Computed values

Formula & Symmetry & System & Method & Magnetization M [μ_B/atom] \\
\hline
Fe₃C₂(110) surface & I4/mmm & 8.0 Å thin film & DFT (PBEsol) & 0.71 \\
BaSrTiRuO₆ & P4mm & - & DFT (PBE) & 0.07 \\
FePdSnPb3 & C2 & - & DFT (PBEsol) & 0.36 \\
MnCoB2 & Pmn21 & (100) surface, 7.5 Å film & DFT (PBEsol) & 0.52 \\
ordered Hf₀.₅Ti₀.₅Si & - & slab model of the (010) surface, slab thickness of about 10 Å, indexed in the ordered cell, Hf atoms nearest the surface replaced with Nb & DFT (PBE) & 0.06 \\
B2 NiMn & Pm-3m & (110) surface, 8.1 Å film & DFT (PBE) & 2.15 \\
MnFe₂Co(110) surface & P4mm & 8.0 Å thin film & rev-vdW-DF2 & 2.19 \\
Ti3CuAl2 & P2/m & (001) surface, 20.4 Å film & DFT (PBE) & 0.15 \\
Mn2AlSb & P21 & - & r2SCAN meta-GGA & 1.33 \\
Mn2ZnAl & P4/mmm & (110) surface, 7.7 Å film & revPBE & 1.41 \\
FeCoNi & I4mm & (100) surface, 6.2 Å film & DFT (PBE) & 1.77 \\
VPtS₂Se₂ & - & isolated sheet & DFT (PBE) & 0.17 \\